First-principles data

formula  system  method  remark  O-Si bond distance [Å]  r(O_surf–W_ads) [Å]
hydroxylated α-cristobalite SiO2(101) (single silanols, 4.9 OH/nm²)  surface O atom (bonded to Si, and to W of the adsorbate; 0.1 Å above the adsorbate-free surface's top heavy atom) beside the adsorbed product of the step O-WF5* + AlMe3 → O-WMeF4* + AlMe2F (earlier: WF6 binds at O-H and loses F as HF), coverage = 0.61/nm2  r2SCAN+rVV10  the product may have lower forms  1.65  1.83